Computed values

When Al2CoCu (P4/mmm) is calculated with PET-OMat-S (machine-learned potential), the frequency of the lowest Γ-point optical mode (negative values denote imaginary frequencies) is 148.6 1/cm.
When ordered In0.5Al0.5Sb (#115) (uniaxial strain ∥ [100]: +1%, transverse dimensions constant) is calculated with PBE+D3(BJ), the frequency of the lowest Γ-point optical mode (negative values denote imaginary frequencies) is 48.62 1/cm.
When PtAg6CuAl8 (Pmmm) is calculated with EAM (force field) (remark: doubtful: it relaxed to a cell whose proportions differ from the given one's by over 8%), the frequency of the lowest Γ-point optical mode (negative values denote imaginary frequencies) is 42.42 1/cm.
We ran PBE+D3(BJ) on HfSnS4 (hafnium tin sulfide) (#164) (+0.8% equibiaxial strain in (0001)) and found that its frequency of the lowest Γ-point optical mode (negative values denote imaginary frequencies) is 24.14 1/cm.
We ran PBEsol on a sheet of ZrS2 and found that its frequency of the lowest Γ-point optical mode (negative values denote imaginary frequencies) is 159.7 1/cm.
We ran PET-MAD-S 1.6+D3(BJ) (machine-learned potential) on WSTe (#187) (-2.4% equibiaxial strain in (0001)) and found that its frequency of the lowest Γ-point optical mode (negative values denote imaginary frequencies) is 29.50 1/cm.
When Al2SiGeO7 (Cm) is calculated with MACE-MPA-0+D3(BJ) (machine-learned potential), the frequency of the lowest Γ-point optical mode (negative values denote imaginary frequencies) is 22.49 1/cm.
We ran PBEsol on C15 MgZn2 (#227) and found that its frequency of the lowest Γ-point optical mode (negative values denote imaginary frequencies) is 72.47 1/cm.
We ran SevenNet-l3i5 (machine-learned potential) on Sr2ZrHfO6 (strontium zirconium hafnium oxide) (#25) and found that its frequency of the lowest Γ-point optical mode (negative values denote imaginary frequencies) is 45.71 1/cm.
When PbMgSSe (#156) is calculated with PET-MAD-S 1.6 (machine-learned potential), the frequency of the lowest Γ-point optical mode (negative values denote imaginary frequencies) is 56.33 1/cm.
When In3Al3P5As (#25) is calculated with GFN1-xTB (tight binding), the frequency of the lowest Γ-point optical mode (negative values denote imaginary frequencies) is 36.03 1/cm.
We ran MEAM (force field) on hcp Fe and found that its frequency of the lowest Γ-point optical mode (negative values denote imaginary frequencies) is 127.3 1/cm.
When cubic perovskite KNiF3 (+1.5% biaxial strain in (001), no Poisson relaxation) is calculated with PBEsol+U (remark: not the ground state), the frequency of the lowest Γ-point optical mode (negative values denote imaginary frequencies) is 114.9 1/cm.
When MgCr4S6 (magnesium chromium sulfide) (#148) is calculated with PET-OMat-S (machine-learned potential), the frequency of the lowest Γ-point optical mode (negative values denote imaginary frequencies) is 157.0 1/cm.
We ran PET-OMAD-S (machine-learned potential) on MgAl2HfO6 (magnesium aluminum hafnium oxide) (#123) (at 6 GPa) and found that its frequency of the lowest Γ-point optical mode (negative values denote imaginary frequencies) is -212.0 1/cm.
We ran PET-OMAD-S (machine-learned potential) on CdBi2 (P6/mmm) and found that its frequency of the lowest Γ-point optical mode (negative values denote imaginary frequencies) is 22.55 1/cm.
We ran GFN1-xTB (tight binding) on Al3P2As (Pmm2) (+2.4% shear strain between [001] and [100]) and found that its frequency of the lowest Γ-point optical mode (negative values denote imaginary frequencies) is 63.25 1/cm.
We ran PBE+D3(BJ) on ordered MoSe1.5Te0.5 (#156) (+0.5% equibiaxial strain in (0001)) and found that its frequency of the lowest Γ-point optical mode (negative values denote imaginary frequencies) is 30.47 1/cm.
We ran GFN1-xTB (tight binding) on Ag (#191) and found that its frequency of the lowest Γ-point optical mode (negative values denote imaginary frequencies) is -41.35 1/cm.
We ran PBE on ordered CsCl0.5Br0.5 (#99) and found that its frequency of the lowest Γ-point optical mode (negative values denote imaginary frequencies) is 11.83 1/cm.
We ran GFN1-xTB (tight binding) on B2NP (#187) (remark: doubtful: it relaxed to a cell whose proportions differ from the given one's by over 8%) and found that its frequency of the lowest Γ-point optical mode (negative values denote imaginary frequencies) is -473.9 1/cm.
We ran PBE on PbSnTe2 (lead tin telluride) (#166) and found that its frequency of the lowest Γ-point optical mode (negative values denote imaginary frequencies) is -36.39 1/cm.
When 4H-GeC (P63mc) is calculated with PBEsol, the frequency of the lowest Γ-point optical mode (negative values denote imaginary frequencies) is 114.6 1/cm, the direction-averaged optical dielectric constant is 8.015, the mean long-wavelength refractive index is 2.831 and the birefringence Δn (n_e − n_o) is 0.043.
When GaScO3 (R-3c) (on the lattice of InScO3) is calculated with PBEsol, the frequency of the lowest Γ-point optical mode (negative values denote imaginary frequencies) is -65.09 1/cm.
We ran PET-MAD-S 1.6 (machine-learned potential) on Cd3AsP (#67) and found that its frequency of the lowest Γ-point optical mode (negative values denote imaginary frequencies) is -59.48 1/cm.
We ran GFN1-xTB (tight binding) on ordered Sn0.125Si0.875C (#156) and found that its frequency of the lowest Γ-point optical mode (negative values denote imaginary frequencies) is 67.97 1/cm.
We ran PET-OMAD-S (machine-learned potential) on WP (P-6m2) and found that its frequency of the lowest Γ-point optical mode (negative values denote imaginary frequencies) is 396.1 1/cm.
When ordered GeSe0.5S0.5 (#123) is calculated with PBE, the frequency of the lowest Γ-point optical mode (negative values denote imaginary frequencies) is -135.3 1/cm.
We ran PBEsol on tetragonal LaC2 and found that its frequency of the lowest Γ-point optical mode (negative values denote imaginary frequencies) is 289.0 1/cm.
We ran LDA on a 2D sheet of ZnPbO2 (zinc lead oxide) and found that its frequency of the lowest Γ-point optical mode (negative values denote imaginary frequencies) is 138.1 1/cm.
When hexagonal close-packed Ta is calculated with optB88-vdW, the frequency of the lowest Γ-point optical mode (negative values denote imaginary frequencies) is -65.39 1/cm.
We ran PET-MAD-S 1.6 (machine-learned potential) on Ti3NbSi4 (titanium niobium silicide) (#47) and found that its frequency of the lowest Γ-point optical mode (negative values denote imaginary frequencies) is -57.06 1/cm.